## C$_5$H$_5$NO$_3$S in P2$_1$/c, #14
HSE06+D3 results
mean electron effective mass: 2.16 m_e

## RbMg$_4$Sb$_3$ in P4/mmm, #123, +1% [001] uniaxial strain
r²SCAN results
mean electron effective mass: 0.38 m_e